At the transition-state theory on r2SCAN+rVV10 level, the reaction MoO2Cl2 → MoO2Cl* + Cl* at a full inhibitor layer of aniline (bound by aniline → C6H6N* + ½ H2; 3.5 per nm²), less one molecule per cell, on W(110), with half a layer of O in threefold hollows (2×1) (1.70 nm² cell, gas at 10 Pa) (remark: not checked against measurements; an unconfirmed saddle; with estimated vibrations) shows a log10(ν / s⁻¹) of the reaction out of the adsorbed state at 400 °C of 13.2 and a log10 k_fwd (k_fwd in s⁻¹, adsorbed reactant) at 400 °C of 8.6.